| Formula | Symmetry | Case | Functional | Remark | Result |
|---|---|---|---|---|---|
| PdZnF6 | R-3 | Cd substituting for Zn, 1 in 4 | DD-RSH-CAM | - | theoretical widest gap near the Fermi level 6.376 eV; theoretical gap between filled and empty levels 6.376 eV |
| BiGaIn6 | P4/mmm | Pb atom occupying an In lattice site (Pb_In) (next to 4 Ga and 8 In), substitution level 1/24 | GGA-PBEsol | - | density of states within about 0.4 eV of the Fermi level 0.476 states/eV per atom |
| Sc6S5 | C2/m | (110) surface, 15.5 Å film | GGA-PBEsol | - | work function 2.93 eV |
| YScAs2O8 | I-4m2 | neutral O vacancy (site 2 of 2), 48-atom cell, from the pure elements | MACE-MPA-0+D3(BJ) (machine-learned potential) | - | formation energy 2.55 eV |
| CaInGe | P63/mmc | neutral Ca-on-In antisite, 36-atom cell, from the pure elements | DFT-LDA | doubtful: it includes the strain energy of another functional's geometry | formation energy 0.21 eV |
| NbBi3O7 | C2221 | neutral Nb monovacancy (V_Nb), cell size N_atoms = 44 | r²SCAN | - | mean outward shift of the defect site's first shell of neighbours 0.453 Å; largest shift of a host atom 0.743 Å |
| Ga4In3P2As5 | Cm | - | MACE-MPA-0 (machine-learned potential) | - | transverse speed of sound in a polycrystal 2.369 km/s; elastic Debye temperature 268.2 K |
| Zr2TiPdTe8 | Pm | sheet, 2 layers | optB88-vdW | - | density of states within about 0.2 eV of the Fermi level 0.331 states/eV per atom |
| ScNaP2S6 | Fdd2 | Bi atom occupying a S lattice site (Bi_S) (site 2 of 3), substitution level 1/24 | r²SCAN | - | net spin moment of the cell 1 μB; largest spin moment on one atom 0.293 μB |
| NbTi2N3 | Immm | W atom occupying a Ti lattice site (W_Ti), 25% W doping, -2% biaxial strain in the (010) plane | r²SCAN | - | density of states within about 0.4 eV of the Fermi level 0.359 states/eV per atom |
| Al2CuAg2 | Imm2 | - | HSE | - | theoretical band gap 0.00 eV |
| Hf2ZrNi4Si4 | C2/m | neutral Ni-on-Si antisite (9-fold site), 33-atom cell | r2SCAN-L | - | density of states within about 0.4 eV of the Fermi level 0.498 states/eV per atom |